First-principles data

| compound | case | theory | remark | ¹³C Fermi contact term a [MHz] | dipolar ¹³C hyperfine coupling constant T (A∥ = a_iso + 2T) [MHz] | net unpaired spin inside the atomic Voronoi polyhedron [electrons] | spin-up minus spin-down s occupation in the atom's PAW sphere [electrons] | p-projected spin magnetization within the atom's PAW sphere [electrons] |
|---|---|---|---|---|---|---|---|---|
| 4H-SiC | vanadium incorporated on the Si sublattice next to a C self-interstitial, 4H polytype, charge +1, spin 1, on the quasi-cubic site of Si, about C3v symmetry, nucleus: C with 4 Si at 1.85 to 1.89 Å, 3.89 Å from the atom with the most spin, mean of 6 alike | HSE06 hybrid DFT | the ground state is unsure | 3.66 | 0.76 | 0.011 | 0.001 | 0.006 |